{"compound": "CdMn2Br6", "system": "sheet", "method": "HSE06 hybrid DFT", "calculated widest gap near the Fermi level [eV]": 4.173, "calculated gap between filled and empty levels [eV]": 4.173, "largest spin moment on one atom [μB]": 4.640}
{"compound": "K2Cu3Se4O12", "space_group": "P-1", "system": "P substituting for O (site 5 of 6), 1 in 24", "method": "HSE06 hybrid DFT", "remark": "doubtful", "calculated widest gap near the Fermi level [eV]": 1.908}
{"compound": "magnesium vanadium oxide (MgVO₃)", "space_group": "Cmcm", "system": "Sb substitutional on vanadium, 1 out of 6", "method": "HISS", "remark": "doubtful", "calculated widest gap near the Fermi level [eV]": 2.847}
{"compound": "Ga₈P₃As₅", "space_group": "P2", "method": "HSE06 hybrid DFT", "calculated widest gap near the Fermi level [eV]": 1.857, "calculated gap between filled and empty levels [eV]": 1.857}